First-principles data

Within r²SCAN+D3(BJ), HfZrTiTe6 (space group Cm) is found to have an E_form of -0.95 eV/atom.
Within EAM (force field), Fe2CoNi (space group P-6m2) is found to have a B_0 of 148 GPa.
Within r²SCAN+D3(BJ), C18H10Se2 (space group P2_1/c) is found to have a frequency of the lowest Γ-point optical mode (negative values denote imaginary frequencies) of 43.54 cm-1.
Within DFT-PBEsol, Cd4STe3 (space group P3m1) is found to have an E_form of -0.40 eV/atom.
Within DFT (LDA), AuCu3-type GdSn3 (remark: not the ground state; doubtful) is found to have a spin polarization ratio near the Fermi energy of -39.05 %.
C6H6IP (space group P2_1/m) was studied in r²SCAN+D3(BJ)-ATM, where its average volume per atom equals 13.6 Å³/atom.
C2N2O6S2 (space group C2/c) (at 3 GPa) was studied in r²SCAN+D3(BJ)-ATM, where its electron effective mass m* equals 3.10 m_0.
Ge2H6O2S (space group Cmcm) (-2.25% uniaxial deformation along [010], cell otherwise fixed) was studied in HSE06+D3, where its theoretical minimum vertical band gap equals 4.304 eV and its harmonic average of the effective mass of holes over crystal directions equals 1.501 m_0.
La4Ir3Zn (space group Pmm2) was studied in DFT-r2SCAN, where its near-Fermi-level density of states (DOS, window half-width ≈ 0.2 eV) equals 0.640 states/eV per atom.
Within r²SCAN+rVV10, Fe7Ni (space group Pmmm) (remark: doubtful: it includes the strain energy of another functional's geometry) is found to have an E_form of -0.04 eV/atom.
Within PBEsol+DMFT, NaMnPO5 (space group P-1) (shear strain of +3% between the [001] and [010] directions) is found to have a largest paramagnetic-state d-shell local moment at long times of 2.887 μB and a largest instantaneous d-shell magnetic moment of 3.085 μB.
Within r²SCAN+SOC, CrRu3 (space group Pm-3m) (using the CrCo3 cell parameters) is found to have a net magnetic moment μ of 0.01 Bohr magnetons per atom.
Within HSE06@PBE, Cd2HgZnS4 (space group Pm) (+3% biaxial strain in the (001) plane) is found to have a theoretical minimum vertical band gap of 1.526 eV.
Ti3Ni2Si3Ge (space group Cm) was studied in PET-OMat-S (machine-learned potential), where its E_form equals -0.63 eV/atom.
Within DFT-PBEsol, Hg7O3Cl2 (space group Pbcm) ((001)-plane biaxial strain: +2%, cell clamped out of plane) (remark: without LO-TO splitting) is found to have an ω_max(Γ) of 545 cm-1.
C4H6O2 (space group P2_1/c) (external pressure of 6 GPa) was studied in r²SCAN+D4 (remark: doubtful), where its electron effective mass m* equals 5.73 m_0.